DFT results

| crystal | space group | case | functional | result |
|---|---|---|---|---|
| Co7Al | Fm-3m | Ir substituting for Co (next to 12 Co), 1 in 28 | HSE | electronic DOS in a window of about ±0.4 eV centered on the Fermi energy 0.334 states/eV per atom; spin polarization ratio near the Fermi energy -16.68 %; total magnetic moment per cell 44.25 μB; largest on-site spin moment 1.777 μB |
| Co3Ti7 | P6_3mc | neutral vacant Ti site (site 2 of 3), 40-atom supercell | HSE12 | electronic DOS in a window of about ±0.4 eV centered on the Fermi energy 0.599 states/eV per atom |
| Ga4Pt6Sr | P-6m2 | Hg dopant on a Ga site (9-fold site), sublattice concentration 1/12 | MS1 | electronic DOS in a window of about ±0.4 eV centered on the Fermi energy 0.339 states/eV per atom |
| Cr3Si-type AlMo3 | - | Ti dopant on an Al site, sublattice concentration 1/8 | r²SCAN | electronic DOS in a window of about ±0.4 eV centered on the Fermi energy 0.447 states/eV per atom |